{"compound": "single Sc-for-Si substitution in the terminating Co/Si plane of CoSi2(110)", "method": "rev-vdW-DF2", "height of Sc above the clean surface's top atoms [Å]": 0.38, "displacement of Sc from the lattice site [Å]": 0.43, "distance from Sc to the nearest Co [Å]": 2.54, "distance from Sc to the nearest Si [Å]": 2.74, "Bader charge of Sc [e]": 1.37, "largest displacement of a host atom [Å]": 0.20}
{"compound": "ferromagnetic Co(0001) slab with one Sc-for-Co substitution 1.9 Å below the surface", "method": "rev-vdW-DF2", "height of Sc above the clean surface's top atoms [Å]": -1.86, "displacement of Sc from the lattice site [Å]": 0.08, "distance from Sc to the nearest Co [Å]": 2.53, "Bader charge of Sc [e]": 1.27, "change in the slab's magnetic moment [μB]": -3.7, "largest displacement of a host atom [Å]": 0.21}
{"compound": "Sc substituting for one Al atom at a depth of 2.9 Å in Al-terminated NiAl(100)", "method": "rev-vdW-DF2", "height of Sc above the clean surface's top atoms [Å]": -2.80, "displacement of Sc from the lattice site [Å]": 0.05, "distance from Sc to the nearest Ni [Å]": 2.58, "distance from Sc to the nearest Al [Å]": 2.89, "Bader charge of Sc [e]": 1.34, "largest displacement of a host atom [Å]": 0.15}